hexagonal Li$_2$NbO$_2$F (P6$_3$/mmc, #194) was studied in PBEsol, where its magnetic moment equals 0.00 μB per atom.
Within r2SCAN+rVV10, orthorhombic CsFeCrTe$_3$ (Cmcm, #63) (remark: the magnetic order is undecided) is found to have a magnetic moment of 0.00 μB per atom.
Within PBE, cubic U$_4$Re$_7$Si$_6$ (Im$\bar{3}$m, #229) is found to have a magnetic moment of 0.06 μB per atom.
tetragonal CrB$_2$O$_6$ (I4$_1$, #80) was studied in r2SCAN, where its magnetic moment equals 0.00 μB per atom.
Within r2SCAN+U, monoclinic FeOF (iron oxyfluoride) (Cm, #8) is found to have a magnetic moment of 0.00 μB per atom.
hexagonal K$_5$AgBi$_2$ (P6$_3$/mmc, #194) was studied in r2SCAN, where its magnetic moment equals 0.00 μB per atom.
Within r2SCAN, tetragonal Ce$_2$MgOs (P4/mmm, #123) is found to have a magnetic moment of 0.24 μB per atom.
Within r2SCAN, CaAuAs (I41md) is found to have a magnetic moment of 0.00 μB per atom.